According to MACE-MPA-0 (machine-learned potential), ZrFeBC (P4/nmm) (remark: not the ground state) has a Voigt–Reuss–Hill shear modulus of 93.14 GPa, a polycrystalline Young's modulus (Hill) of 239.2 GPa, a stiffness matrix element C11 of 294.0 GPa, a stiffness matrix element C12 of 146.3 GPa, a stiffness matrix element C13 of 108.9 GPa and a stiffness matrix element C33 of 346.4 GPa.

At the PET-OMat-S (machine-learned potential) level, Fe2ZnGa (I4/mmm) shows a Voigt–Reuss–Hill shear modulus of 37.52 GPa, a polycrystalline Young's modulus (Hill) of 101.5 GPa and an isotropic Poisson ratio (VRH) of 0.353.

At the PET-OMat-S (machine-learned potential) level, TaRhNi2 (P4/mmm) shows a Voigt–Reuss–Hill shear modulus of 99.55 GPa, a polycrystalline Young's modulus (Hill) of 260.1 GPa, a stiffness matrix element C11 of 333.5 GPa, a stiffness matrix element C12 of 196.1 GPa, a stiffness matrix element C13 of 167.8 GPa and a stiffness matrix element C33 of 295.8 GPa.

At the SevenNet-l3i5 (machine-learned potential) level, Ni3Sn (Pm-3m) (on the lattice of Ni3Fe) shows a Voigt–Reuss–Hill shear modulus of 99.78 GPa, a polycrystalline Young's modulus (Hill) of 274.6 GPa, a stiffness matrix element C11 of 444.9 GPa, a stiffness matrix element C12 of 331.7 GPa, a stiffness matrix element C44 of 145.8 GPa and an isotropic Poisson ratio (VRH) of 0.376.

According to PET-OMat-S (machine-learned potential), monoclinic FeAsO4 (ferric arsenate) (C2, monoclinic) has a Voigt–Reuss–Hill shear modulus of 13.89 GPa, a polycrystalline Young's modulus (Hill) of 32.21 GPa, a highest Gamma-point phonon wavenumber of the calculated cell of 896.5 cm^-1, an isotropic Poisson ratio (VRH) of 0.160, a longitudinal acoustic velocity (polycrystalline average) of 3.450 km s⁻¹ and a v_t (polycrystal) of 2.196 km s⁻¹.

At the PET-OMat-S (machine-learned potential) level, monoclinic Ga2NiP3 (Cm, monoclinic) shows a Voigt–Reuss–Hill shear modulus of 20.57 GPa, a polycrystalline Young's modulus (Hill) of 56.84 GPa, an isotropic Poisson ratio (VRH) of 0.382, a longitudinal acoustic velocity (polycrystalline average) of 5.048 km s⁻¹, a v_t (polycrystal) of 2.210 km s⁻¹ and a Debye temperature from elastic wave velocities of 277.8 K.

According to PBEsol, monoclinic Cd3PCl3 (Pm, monoclinic) (lattice parameters set to Cd3AsCl3 values) has a Voigt–Reuss–Hill shear modulus of 8.29 GPa, a polycrystalline Young's modulus (Hill) of 21.40 GPa, an isotropic Poisson ratio (VRH) of 0.291, a longitudinal acoustic velocity (polycrystalline average) of 2.798 km s⁻¹ and a v_t (polycrystal) of 1.518 km s⁻¹.

At the PET-OMat-S (machine-learned potential) level, HfCoGa2 (Cmcm) shows a Voigt–Reuss–Hill shear modulus of 61.65 GPa, a polycrystalline Young's modulus (Hill) of 160.4 GPa, an isotropic Poisson ratio (VRH) of 0.301, a longitudinal acoustic velocity (polycrystalline average) of 4.609 km s⁻¹, a v_t (polycrystal) of 2.458 km s⁻¹ and a Debye temperature from elastic wave velocities of 329.1 K.